Q: What does PBEsol on r2SCAN+rVV10 geometries give for an MFM capacitor at V = 0 (film: Pca21 Hf0.5Zr0.5O2 (111), both electrodes: Ru (0001)) (6 cation planes thick, ordered alloy, hcp Ru strained to fit the film, abrupt single-domain model, polarization counted from cubic fluorite, with Nb in place of all the outermost cations and 1/2 O added for each outermost cation at its top interface, polarized away from the top interface) (remark: not checked against measurements)?
A: The out-of-plane internal field E_int in the film (positive if parallel to the polarization) is 3.5 MV/cm.

Q: What does r2SCAN+rVV10 give for a tetragonal PbTiO3(001) film (space group P4mm) between two short-circuited SrO-terminated SrRuO3(001) electrodes (17 cation planes thick, ending in TiO2, cubic perovskite SrRuO3 strained to fit the film, abrupt single-domain model, with Al in place of all the outermost cations at its top interface, polarized toward the top interface, reached by spontaneous reversal from the opposite polarity) (remark: not checked against measurements; sensitive to spin; carriers spilled into the film in r2SCAN+rVV10, so barriers and fields reflect a pinned band edge, not the interface)?
A: The out-of-plane internal field E_int in the film (positive if parallel to the polarization) is -2.9 MV/cm.

Task: estimate the PBEsol on r2SCAN+rVV10 geometries result for a tetragonal BaTiO3(001) film (space group P4mm) between two short-circuited RuO2-terminated SrRuO3(001) electrodes (13 cation-containing layers, BaO facing the electrodes, cubic SrRuO3 perovskite strained into registry with the film, atomically abrupt, monodomain) (remark: not checked against measurements; sensitive to spin; a band edge may be pinned at the Fermi level).
Answer: out-of-plane internal field E_int in the film (positive if parallel to the polarization) -2.0 MV/cm

Task: estimate the RPBE on r2SCAN+rVV10 geometries result for a wurtzite AlN(0001) film sandwiched between two Mo(110) electrodes under short-circuit boundary conditions (6 cation layers thick, bcc Mo strained to match the film, abrupt interfaces, single domain) (remark: not checked against measurements; the film is so thin that its interfaces distort its middle).
Answer: out-of-plane internal field E_int in the film (positive if parallel to the polarization) 5.0 MV/cm

Task: estimate the PBEsol in Quantum ESPRESSO on r2SCAN+rVV10 geometries result for a wurtzite AlN(0001) film sandwiched between C-terminated TiC(111) electrodes under short-circuit conditions (8 cation layers, mismatch taken up by straining the rock-salt TiC, abrupt interfaces, no domain walls) (remark: not checked against measurements).
Answer: out-of-plane internal field E_int in the film (positive if parallel to the polarization) 13.9 MV/cm

Q: What does PBEsol on r2SCAN+rVV10 geometries give for an MFM capacitor at V = 0 (film: Pca21 Hf0.5Zr0.5O2 (001), both electrodes: W (110)) (8-cation-plane ordered alloy film, W (bcc) strained to match, abrupt contacts, up-polarized single-domain state, P vs. cubic fluorite, top contact with 1/2 added O per terminal cation) (remark: not checked against measurements)?
A: The out-of-plane internal field E_int in the film (positive if parallel to the polarization) is -0.7 MV/cm.

Task: estimate the TASK on r2SCAN+rVV10 geometries result for a wurtzite Al0.67Sc0.33N(0001) film sandwiched between two Al(111) electrodes under short-circuit boundary conditions (tFE = 6 cation layers, ordered alloy (minority-cation zigzag chains), Al (fcc) strained to the FE, abrupt interfaces, single domain) (remark: not checked against measurements; the film is so thin that its interfaces distort its middle; an electrode reconstructed).
Answer: out-of-plane internal field E_int in the film (positive if parallel to the polarization) 1.9 MV/cm

Task: estimate the RPBE on r2SCAN+rVV10 geometries result for an MFM capacitor of tetragonal (P4mm) PbTiO3 (001) with its Ir-terminated IrAl(001) top and bottom electrodes shorted (16 cation planes thick, ending in TiO2 below and PbO above, CsCl-type IrAl strained to fit the film, abrupt single-domain model, polarized toward the top interface) (remark: not checked against measurements; the electrode is strained by up to 8.3%).
Answer: out-of-plane internal field E_int in the film (positive if parallel to the polarization) -0.1 MV/cm

Task: estimate the TASK on r2SCAN+rVV10 geometries result for a wurtzite AlN(0001) film sandwiched between two Rh(001) electrodes under short-circuit boundary conditions (idealized single-domain stack with sharp interfaces, film of 8 cation planes, its in-plane lattice imposed on cubic close-packed Rh) (remark: not checked against measurements).
Answer: out-of-plane internal field E_int in the film (positive if parallel to the polarization) -0.4 MV/cm

Q: What does LDA on r2SCAN+rVV10 geometries give for tetragonal (P4mm) PbTiO3(001) sandwiched between short-circuited Pt(001) electrodes (17 cation planes thick, ending in PbO, fcc Pt strained to fit the film, abrupt single-domain model, with Ca in place of all the outermost cations at its top interface, polarized toward the top interface) (remark: not checked against measurements; carriers spilled into the film in r2SCAN+rVV10, so barriers and fields reflect a pinned band edge, not the interface)?
A: The out-of-plane internal field E_int in the film (positive if parallel to the polarization) is -3.8 MV/cm.

Q: What does RPBE on r2SCAN+rVV10 geometries give for wurtzite Al0.75Sc0.25N(0001) sandwiched between short-circuited Co(0001) electrodes (8 cation monolayers, zigzag-chain minority-cation order, hcp Co epitaxially strained to the film, abrupt interfaces, single-domain state) (remark: not checked against measurements; an electrode reconstructed)?
A: The out-of-plane internal field E_int in the film (positive if parallel to the polarization) is 1.6 MV/cm.

Task: estimate the PBEsol on r2SCAN+rVV10 geometries result for a shorted FeCAP made of (001)-oriented Pca21 HfO2 and (100)-oriented, oxygen-terminated RuO2 electrodes (8 cation planes thick, rutile RuO2 strained to fit the film, abrupt single-domain model, polarization counted from cubic fluorite) (remark: not checked against measurements; an electrode reconstructed; sensitive to spin).
Answer: out-of-plane internal field E_int in the film (positive if parallel to the polarization) -8.8 MV/cm